{"formula": "low-density a-InGaZnO4 model with ρ = 5.53 g·cm⁻³", "case": "O atom (bonded to 1 Ga and 2 Zn; 3.13 Å from the defect) at interstitial H (charge -1; as a hydroxyl; nearest metals Zn at 2.5 Å, Zn at 2.5 Å, Zn at 2.7 Å, Zn at 3.2 Å and Zn at 3.6 Å)", "xc": "r²SCAN", "remark": "not checked against measurements; a learned potential made the glass; it may ionize in a larger cell; metals trap two of the electrons, and in HSE06 such forms are almost never as stable as charge +1; includes a lasting rearrangement of the glass; without the cell's charged background, about 0.2 eV higher per unit of positive charge; with the core hole its sign may differ", "O 1s binding energy shift in the initial-state approximation, relative to the O mean in the pristine film [eV]": -0.53, "initial-state O 1s core-level shift (CLS) from the same atom's binding energy in the pristine structure [eV]": -0.07}